Simulation summary

Compound & Space group & Case & Theory & Remark & Result & experiment \\
\hline
Mg3Ti4 & P6/mmm, No. 191 & at the lattice parameters of Ti4Al3 & PET-MAD-S 1.6 (machine-learned potential) & without LO-TO splitting & highest zone-center phonon 539 cm⁻¹ & - \\
indium sulfide & R-3c, No. 167 & under biaxial strain of -1% in the (11-20) plane & r2SCANh & - & computed band gap 1.69 eV & unstrained In2S3 (β, I41/amd): band gap = 2.0 eV \\